{"formula": "marcasite-type RuAs2", "sg": "Pnnm", "xc": "RPBE", "VRH shear modulus G [GPa]": 102.2, "E_Hill [GPa]": 247.3, "isotropic Poisson ratio (VRH)": 0.210, "polycrystalline longitudinal elastic wave velocity v_l [km s⁻¹]": 5.918, "S-wave velocity of the polycrystalline material [km s⁻¹]": 3.584}
{"formula": "Ge3Si", "sg": "P-6m2", "case": "+1.5% uniaxial strain along [0001]", "xc": "DFT-LDA", "remark": "doubtful: the gap is so narrow that the bands may be crossed or inverted", "calculated minimum vertical band gap [eV]": 0.339}